First-principles data

α-cristobalite SiO2(101) surface with 4.9 single silanol groups per nm², band of the symmetric C-H stretch of CH3 bonded to Ga (2 modes per cell) at the reacting site after the step Hf-O-H* + GaMe3 → Hf-O-GaMe2* + CH4 (earlier: HfCl4 binds at O-H and loses Cl as HCl, then H2O replaces the grafted group's Cl with OH, releasing HCl (three times)), lateral cell size 1.6 nm² by PBEsol (remark: not checked against measurements; the product may have lower forms) → IR intensity per cell with the field normal to the surface 4.0 km/mol